Task: estimate the PBE result for MgZnTe2 (P3m1).
Answer: average volume per atom 32 Å³/atom

Q: What does TPSS give for Co4NiAl5 (No. 83) (-3.6% biaxial strain in the (001) plane, other dimensions held)?
A: The DOS near E_F (about ±0.2 eV) is 0.455 states/eV per atom, the near-E_F spin polarization is 38.35 % and the maximum local spin moment is 0.288 μ_B.

Task: estimate the LDA result for Tl2FBr (No. 123) (remark: without LO-TO splitting).
Answer: highest-frequency Γ mode without LO–TO splitting 121 cm^-1

Task: estimate the MACE-MPA-0 (machine-learned potential) result for ordered CuS0.5Se0.5 (No. 156) (-0.75% uniaxial strain along [0001]).
Answer: E_strain 0.357 meV atom⁻¹ and axial stress under uniaxial loading (tensile positive) -0.815 GPa